Simulation summary

| compound | symmetry | case | theory | remark | result |
|---|---|---|---|---|---|
| TiSSe | P63mc | - | r2SCAN+rVV10 | doubtful | average DOS within approximately ±0.2 eV of the Fermi level 0.135 states/eV per atom |
| KIn2Ga2 | I4/mmm | - | DFT-PBEsol | - | average DOS within approximately ±0.2 eV of the Fermi level 0.268 states/eV per atom |
| Ag1 Cd1(11-20) | P-6m2 | 9.0 Å thick film | DFT-PBEsol | doubtful | average DOS within approximately ±0.2 eV of the Fermi level 0.334 states/eV per atom |
| Ti2 Zr1 | P6/mmm | - | WC | - | average DOS within approximately ±0.2 eV of the Fermi level 1.086 states/eV per atom; average Fermi velocity 2.536 10⁵ m/s |
| WMoSi4 | - | (100) film, about 8 Å thick ({001} on the underlying tetragonal axes), with As for the outermost Si | PBE+SOC | - | average DOS within approximately ±0.2 eV of the Fermi level 0.724 states/eV per atom |
| TaGeSi | Fdd2 | (010) surface, 10.9 Å film | DFT (LDA) | - | average DOS within approximately ±0.2 eV of the Fermi level 0.619 states/eV per atom |
| Au1 Mg3(0001) | P6_3/mmc | 8.5 Å thick film | revPBE+D3(BJ) | - | average DOS within approximately ±0.2 eV of the Fermi level 0.348 states/eV per atom |
| Ga3 Ni2 | P-3m1 | - | rSCAN | - | average DOS within approximately ±0.2 eV of the Fermi level 0.261 states/eV per atom |
| 1T-tantalum diselenide | - | freestanding sheet, 1-layer | DFT-r2SCAN | - | average DOS within approximately ±0.2 eV of the Fermi level 0.563 states/eV per atom |
| Al2 Rh1 Ru1(110) | P4/mmm | 6.3 Å thick film | DFT (LDA) | doubtful | average DOS within approximately ±0.2 eV of the Fermi level 0.804 states/eV per atom |
| orthorhombic copper germanium selenide | - | - | DFT-r2SCAN | - | average DOS within approximately ±0.2 eV of the Fermi level 0.128 states/eV per atom |
| hexagonal close-packed ruthenium(0001) | - | 8.6 Å thick film | DFT-PBE | - | average DOS within approximately ±0.2 eV of the Fermi level 1.278 states/eV per atom |
| Hf2 N3 Ti1(001) | Immm | 4.7 Å thick film | DFT-PBE | - | average DOS within approximately ±0.2 eV of the Fermi level 0.764 states/eV per atom |
| Ge1 Mo1 Si3 W1(010) | Amm2 | 4.6 Å thick film | DFT-PBE | - | average DOS within approximately ±0.2 eV of the Fermi level 0.713 states/eV per atom |
| Co1 Ge1 Ni1 Si1(010) | Pmc2_1 | 5.8 Å thick film | revPBE | - | average DOS within approximately ±0.2 eV of the Fermi level 0.487 states/eV per atom |
| InGaNSb | P3m1 | (11-20) surface, 5.8 Å film | PBE+D4 | doubtful | average DOS within approximately ±0.2 eV of the Fermi level 0.074 states/eV per atom |
| CdI2-type platinum diselenide | - | freestanding sheet, 5L | DFT-PBE | - | average DOS within approximately ±0.2 eV of the Fermi level 0.187 states/eV per atom |
| tantalum (Ta) | - | slab cut parallel to the (110) plane, ca. 14 Å thick, outermost tantalum exchanged for iron | DFT-PBEsol | - | average DOS within approximately ±0.2 eV of the Fermi level 1.258 states/eV per atom; near-E_F spin polarization -23.87 %; max. atomic spin moment m_s 2.240 μ_B |
| Ag2 Cd1 Li1 | - | slab cut parallel to the (110) plane, thickness t ≈ 9 Å | DFT-PBE | - | average DOS within approximately ±0.2 eV of the Fermi level 0.388 states/eV per atom |
| Co1 Fe4(100) | C2/m | 3.5 Å thick film | DFT-PBEsol | doubtful | average DOS within approximately ±0.2 eV of the Fermi level 2.009 states/eV per atom |
| C49 hafnium disilicide(100) | Cmcm | 5.5 Å thick film | DFT-r2SCAN | - | average DOS within approximately ±0.2 eV of the Fermi level 0.651 states/eV per atom |
| Co1 Ir1 | - | slab cut parallel to the (001) plane, roughly 9 Å in thickness, a {311} face of the cubic parent, outermost iridium substituted with platinum | DFT-PBEsol | doubtful | average DOS within approximately ±0.2 eV of the Fermi level 1.503 states/eV per atom |
| CrB-type vanadium monoboride(001) | - | 8.9 Å thick film | PW91 | - | average DOS within approximately ±0.2 eV of the Fermi level 0.464 states/eV per atom |
| Cu1 O4 Sr2(001) | I4/mmm | 6.1 Å thick film | DFT-PBEsol | - | average DOS within approximately ±0.2 eV of the Fermi level 0.640 states/eV per atom |
| hcp hafnium(10-10) | - | 8.2 Å thick film | revPBE | - | average DOS within approximately ±0.2 eV of the Fermi level 1.277 states/eV per atom |
| WMo3 | Immm | (010) surface, 8.9 Å film | DFT-r2SCAN | - | average DOS within approximately ±0.2 eV of the Fermi level 0.807 states/eV per atom |
| WC | P63mc | (10-10) surface, 10.8 Å film | DFT-r2SCAN | - | average DOS within approximately ±0.2 eV of the Fermi level 0.309 states/eV per atom |
| white tin (tin) | - | (110) facet, 6.3 Å thick film | DFT-PBE | - | average DOS within approximately ±0.2 eV of the Fermi level 1.032 states/eV per atom |
| InGaBi2 | R-3m | (11-20) surface, 4.3 Å film | PW91 | doubtful | average DOS within approximately ±0.2 eV of the Fermi level 0.434 states/eV per atom |
| Ta2 W1(010) | Fmmm | 9.2 Å thick film | DFT-PBEsol | - | average DOS within approximately ±0.2 eV of the Fermi level 0.980 states/eV per atom |
| cubic palladium diselenide(110) | - | 4.4 Å thick film | DFT (LDA) | - | average DOS within approximately ±0.2 eV of the Fermi level 0.627 states/eV per atom |
| Ge1 Si1 Ti1(010) | C2/c | 8.4 Å thick film | DFT (LDA) | - | average DOS within approximately ±0.2 eV of the Fermi level 0.577 states/eV per atom |